Calculated properties

The (1 1 0) face of Ti3Pt5 (P4/mmm, #123) (9.3 Å thick film) was studied in MEAM (force field), where its E_surf equals 2.19 J m⁻². Within BEEF-vdW, the (1 1 0) face of Au6CuIn2 (P42/mnm, #136) (12.5 Å thick film) (remark: doubtful: it includes the strain energy of another functional's geometry) is found to have an E_surf of 0.70 J m⁻². The (0 1 0) face of Pb3CdSeTe3 (Cm, #8) (8.8 Å thick film) was studied in SevenNet-l3i5 (machine-learned potential), where its E_surf equals 0.18 J m⁻². The (11-20) face of V4W (R-3m, #166) (8.5 Å thick film) was studied in HSE (remark: doubtful: it includes the strain energy of another functional's geometry), where its E_surf equals 2.81 J m⁻². The (1 0 0) face of CaZn2Si2 (I4/mmm, #139) (6.3 Å thick film) was studied in PET-MAD-S 1.6 (machine-learned potential), where its E_surf equals 0.99 J m⁻². The (0 1 0) face of Cu5Sb (C2/m, #12) (7.5 Å thick film) was studied in r2SCAN+SOC (remark: doubtful: it includes the strain energy of another functional's geometry), where its E_surf equals 1.05 J m⁻². Within BLYP, the (100) surface of La2Ir2Ni (Immm) (4.3 Å film) is found to have an E_surf of 1.14 J m⁻². Within GGA-PBEsol, the (100) surface of SrAg4 (I4/mmm) (6.4 Å film) is found to have an E_surf of 0.83 J m⁻². Within MS1, the (1 1 0) face of La2AuP2O (C2/m, #12) (4.0 Å thick film) (remark: doubtful: it includes the strain energy of another functional's geometry) is found to have an E_surf of 0.79 J m⁻². The (10-10) face of Sr6RhSb2 (P-62m, #189) (22.5 Å thick film) was studied in r2SCAN+SOC (remark: doubtful: it includes the strain energy of another functional's geometry), where its E_surf equals 0.42 J m⁻². The (0 0 1) face of scheelite-type ErVO4 (8.3 Å thick film) was studied in PET-OMat-S (machine-learned potential), where its E_surf equals 0.64 J m⁻². The (1 0 0) face of Ga5N2P2As (Imm2, #44) (7.3 Å thick film) was studied in HSE, where its E_surf equals 0.78 J m⁻².